Simulation summary

ZrCp(NMe2)3 adsorbed on amorphous HfO2 with 6.7 F per nm² (adsorbed without dissociation, 0.84/nm²) was studied in rev-vdW-DF2//r²SCAN+rVV10 (remark: not checked against measurements; one small patch, and a learned potential made the glass; the surface is metastable, as it has a lower form), where its ΔE_ads (negative means binding) equals -1.93 eV.
Within r2SCAN meta-GGA, an O atom (bonded to 2 Ga and 2 Zn; to 1 Ga and 2 Zn without the defect; 2.76 Å from the defect) at interstitial H (charge -1; as a hydroxyl; nearest metals Ga at 2.4 Å, Ga at 2.6 Å, Zn at 2.7 Å, Ga at 2.8 Å and Ga at 2.8 Å) in a-GaZnO (Ga:Zn = 1:1) (remark: not checked against measurements; a learned potential made the glass; metals trap two of the electrons; without the cell's charged background, about 0.2 eV higher per unit of positive charge; with the core hole its sign may differ) is found to have an initial-state ΔBE(O 1s) vs. the O mean in the defect-free film of -0.32 eV and an initial-state O 1s core-level binding energy shift relative to the same atom in the defect-free structure of 0.09 eV.
The etch step (*Ge)2(*GeBr)GeBr + F2(g) → (*Ge)2GeBrF + *GeBrF (F2 breaking the Ge-Ge dimer bond) on germanium (100) surface in the 2×1 reconstruction with one bromine atom at each end of every dimer (cell area 1.28 nm²) was studied in r²SCAN+rVV10 (remark: its k-points omit Γ, so the gap may be too wide), where its slab valence band maximum (VBM) including surface states, relative to vacuum, before reaction equals -6.04 eV, its lowest unoccupied orbital energy of the initial slab on the absolute vacuum scale equals -4.78 eV, its highest occupied energy level of the slab relative to vacuum after the reaction step and removal of any gaseous product equals -6.09 eV and its vacuum-aligned lowest unoccupied level of the product slab, free of gaseous products equals -4.84 eV.
Within r²SCAN ΔSCF, an Al atom (bonded to 4 O at 1.74 to 1.84 Å; 2.0 Å from the defect's centre; 4.0 Å into the amorphous Al2O3 from the electrode's outer plane) at an O vacancy (2.0 Å into the amorphous Al2O3 from the electrode's outer plane) in a stack of amorphous Al2O3 between TaN(001) electrodes with 4.8 more O per nm² (remark: atoms' shifts narrowly missed their lab check; one small model of the interface; the stack has a lower, rebuilt form; includes a wider rearrangement of the stack; the frozen core made Al's shifts 12% off in test molecules) is found to have a defect-induced shift in the Al 2p binding energy of the same atom of -0.15 eV.
gaseous AlMe(NiPr2) (name: (diisopropylamido)(methyl)aluminium) was studied in G0W0@ωB97X-D3(BJ)//ωB97X-D3(BJ) (remark: not checked against measurements), where its binding energy of occupied level 19, counted from the highest, with levels of like energy grouped equals 19.7 eV, its binding energy of occupied level 20, counted from the highest, with levels of like energy grouped equals 21.7 eV, its binding energy of occupied level 21, counted from the highest, with levels of like energy grouped equals 22.2 eV, its binding energy of occupied level 22, counted from the highest, with levels of like energy grouped equals 23.0 eV, its binding energy of occupied level 23, counted from the highest, with levels of like energy grouped equals 24.8 eV and its binding energy of occupied level 24, counted from the highest, with levels of like energy grouped equals 27.2 eV.
A lattice N atom given an initial recoil energy in disilicon dinitride oxide (Si2N2O) (sinoite structure with c < b < a, coordination 3 Si, 200-atom supercell at 0 K, recoil ≈3° away from [010], 26° from the nearest bond vector, path missing the N atom 2.8 Å ahead by 0.6 Å, one trajectory with a 27.1 eV recoil) was studied in r²SCAN molecular dynamics, where its displacement of the primary knock-on atom from its lattice site at 292.87 fs equals 1.53 Å.
Within r²SCAN + T-matrix and Boltzmann transport, Er on Si's site in 3C-SiC (space group F-43m) (neutral, 1 unpaired electron) (remark: this method missed its lab check; leaves out scattering by the defect's spin or reorientation; may not be converged in the phonon mesh) is found to have a defect density threshold for 10% suppression of κph at T = 300 K of 1.8e+18 per cm³ and a defect density threshold for 50% suppression of κph at T = 300 K of 3.4e+19 per cm³.
a lone Y atom on otherwise adsorbate-free θ-TaN(0001) with Ta as the outermost layer was studied in rev-vdW-DF2 (remark: the same calculation in r2SCAN+rVV10 missed its lab check on metal adatoms), where its ΔE_ads from the free atom (negative = exothermic) equals -5.201 eV.
Within HISS, H_i defect in amorphous In-W oxide, cation ratio In:W = 5:1 (simulation cell of 165 atoms, sample ID 2, Fermi level at the conduction band bottom, energies vs. ½H2) (remark: a learned potential made the glass; not checked against measurements; includes a lasting rearrangement of the glass) is found to have an E_form at the most stable site (OH beside 2 trapped e⁻, q = -1) of -0.62 eV.
Within PBEsol ΔSCF on r²SCAN+rVV10 geometries, a surface Cu atom (bonded to 9 Cu, and to N of the adsorbate; 0.1 Å above the adsorbate-free surface's top heavy atom; one of 2 alike) beside intact adsorbed tBuNHNH2 on uncovered (111) face of copper (adsorbate coverage of 1.14 per nm²) (remark: its lab check passed, but had no case like this) is found to have a binding energy of the Cu 2p3/2 photoemission line (zero at the Fermi level, calibrated using one measured line) of 932.52 eV and a XPS chemical shift of Cu 2p3/2 from the substrate component of -0.29 eV.
Within HSE06 ΔSCF on r²SCAN geometries, an O atom (neighbours Zn at 1.95 Å (which has 4 O), Ga at 1.95 Å (4 O), Zn at 1.97 Å (4 O), Ga at 2.03 Å (4 O); 2.38 Å from the defect) at an O vacancy holding one H (charge -1; as H on metal; the missing O was bonded to 2 Ga and 1 Zn; nearest metals Ga at 1.4 Å, Zn at 1.9 Å, Ga at 2.3 Å, Ga at 3.0 Å and Zn at 3.4 Å) in amorphous InGaZnO4 (remark: not checked against measurements; a learned potential made the glass; it may ionize in a larger cell; metals trap two of the electrons, and in HSE06 such forms are almost never as stable as charge +1; without the cell's charged background, about 0.2 eV higher per unit of positive charge) is found to have a core-electron binding energy shift ΔCEBE of O 1s from the O mean in the defect-free film of 0.10 eV.
Within DFT (PBEsol), a lone H ad-atom on V(110) is found to have a d(ad–V), shortest, most stable site of 1.88 Å, a perpendicular height over the clean surface's highest atom, in the most favorable site of 1.10 Å, an atoms-in-molecules (AIM) charge at the lowest-energy site of -0.55 e and an absolute Hirshfeld spin moment of the adatom at its most stable site of 0.00 μ_B.
Within DFT (PBEsol), polar orthorhombic (Pca21) Hf0.5Zr0.5O2 with Ce on 12.5% of the cation sites (clamped to the polar phase's (001) plane at -2% biaxial strain, in its own lowest orientation, one quasi-random Hf14Zr14Ce4O64 cell) (remark: not checked against measurements) is found to have a calculated band gap Eg (counting any defect levels) of 2.05 eV.
Within r²SCAN-D4//ωB97X-D3(BJ), the gas-phase dissociative ionization e⁻ + SeMePh → SePh⁺ + CH3 + 2 e⁻ (remark: not checked against measurements) is found to have a thermodynamic threshold energy at 0 K of 10.42 eV.
Within r2SCAN meta-GGA, a Zn atom (bonded to 4 O; 3.88 Å from the defect) at an O vacancy (charge 0; the missing O was bonded to 4 Zn; nearest metals Zn at 1.6 Å, Zn at 1.9 Å, Zn at 1.9 Å, Zn at 3.0 Å and In at 3.6 Å) in amorphous In-Ga-Zn oxide (In:Ga:Zn = 1:1:4) (remark: not checked against measurements; a learned potential made the glass; with the core hole its sign may differ) is found to have an initial-state ΔBE(Zn 1s) vs. the Zn mean in the defect-free film of 0.06 eV and an initial-state Zn 1s core-level binding energy shift relative to the same atom in the defect-free structure of -0.15 eV.
the aqueous cleavage of the Sn-O bond of SnF3-OSn(OH)3 (a cluster model of SnO2) by water (3 further explicit waters, in pure water, hydrolysis) was studied in ωB97M-V/SMD//B3LYP-D4 (remark: this method missed its lab check; the metal has fewer neighbors than in many solids, so may react far more easily than its film; the metal may hold too few waters; ωB97M-V's barriers on metals are below measured ones; forms with a further bridge, which can be much lower, were left out), where its gas-phase electronic term ΔE‡_gas of the Gibbs energy of activation at 25 °C equals 34.8 kJ/mol, its continuum solvation contribution to the Gibbs energy of activation at 25 °C equals 28.2 kJ/mol, its ΔZPE‡ at 25 °C equals 0.9 kJ/mol, its thermal contribution to the activation enthalpy (excluding zero-point energy) at 25 °C equals -1.1 kJ/mol and its entropic contribution (−TΔS‡) to the Gibbs free energy of activation at 25 °C equals 2.0 kJ/mol.
Within PBEsol on rescaled r²SCAN geometries, O at a vacancy trap on the Si sublattice of hexagonal tantalum disilicide (TaSi2) (space group P6_222, #180) (remark: not checked against measurements) is found to have a log10 of the vacancy-to-host-atom ratio at which half of the oxygen is trapped at 100 °C of -23.9, a log10 of the vacancy-to-host-atom ratio at which half of the oxygen is trapped at 400 °C of -13.4 and a log10 of the vacancy-to-host-atom ratio at which half of the oxygen is trapped at 800 °C of -8.5.
A complex of indium-site magnesium and indium-site molybdenum in bixbyite indium oxide (charge +1, spin 1/2, on the In site with 6 O at a mean 2.18 Å and the In site with 6 O at a mean 2.19 Å, about C1 symmetry, nucleus: In with 6 O at 2.10 to 2.39 Å, 3.39 Å from the atom with the most spin) was studied in PBEsol on HSE06 geometries, where its e²Qq/h of ¹¹⁵In equals -97.9 MHz and its local spin population from Voronoi analysis equals 0.002 electrons.
a t-ZrO2 (101) slab in vacuum (P42/nmc, 6 cation layers) (indexed on a 3.6 × 3.6 × 5.2 Å cell, bare, doped with 1 Y for Zr and 1 interstitial H per 45 Å² cell, dopants in the middle layers) was studied in LDA on r²SCAN+rVV10 geometries (remark: not checked against measurements; the doped film is only metastable), where its dissolution energy of bixbyite Y2O3 and H2O in the host, releasing monoclinic ZrO2 equals 0.054 eV per Y and its magnitude of the dopant-induced change in the vacuum potential step across the slab equals 0.30 eV.
The removal of one surface atom as SiF4(g) on α-quartz SiO2(10-10) with 7.6 vicinal silanols per nm², after adsorbing 6.1 HF per nm² (1.31 nm² supercell) was studied in rev-vdW-DF2//r²SCAN+rVV10 (remark: not checked against measurements; an upper bound), where its energy of removal at the most favourable site found, using surface ligands where any are needed equals 2.44 eV.
Within optB88-vdW//rev-vdW-DF2, the reaction Co(Me-amd)2* → Co(CH3NC(CH2)NCH3)(Me-amd)* + H* on Si-terminated CoSi2(111) precovered with 2.7 N(CH3)2 per nm² (1.49 nm² cell, Me-amd: N,N'-dimethylacetamidinate) (remark: the same calculation in rev-vdW-DF2 missed its lab check on clean surfaces' barriers) is found to have an energy of the activated complex relative to the reactant in the gas phase of -2.35 eV and a transition-state energy relative to that on the clean surface, both referenced to the gas phase of 0.93 eV.
Within harmonic transition-state theory on RPBE//rev-vdW-DF2, the reaction AlH3(N(CH3)3)* → AlH2(N(CH3)3)* + H* on Rh(111) precovered with 1.9 acac per nm² (1.57 nm² cell, acac: acetylacetonate) (remark: it may split as it lands; may be too fast, as any rise to the separated fragments isn't counted) is found to have a log10 k_fwd (s⁻¹) at 200 °C of 13.0, a log10 k_fwd (s⁻¹) at 300 °C of 13.1 and a log10 k_fwd (s⁻¹) at 400 °C of 13.1.
Within DD-r²SCAN, Au on Si's site next to interstitial Si in diamond cubic Si (space group Fd-3m) (net spin 1 μB at charge 0 and 0 μB at charge -1, in a metastable form at charge 0) (remark: it has rearranged away from the named sites; one charge is never the lowest (negative U); the carrier changes its orbital on the way; one vibration describes it poorly; such barriers missed their lab check, and real ones can be far lower) is found to have an Eb,n (classical, CC diagram, q = 0 before capture) of 0.07 eV and a Marcus activation energy for electron capture by the defect in charge state 0 of 0.02 eV.
Within HSE06 hybrid DFT, an aluminum vacancy in theta-alumina (4-fold O-coordinated Al site, mean distance 1.77 Å, total magnetic moment 2 μB for q = +1 and 3 μB for q = 0) (remark: the spin is unsure; one vibration describes it poorly; from an extrapolated curve; such values missed their lab check) is found to have a mean number of phonons emitted (Huang–Rhys factor) on relaxing in charge state 0 from the charge +1 geometry of 130.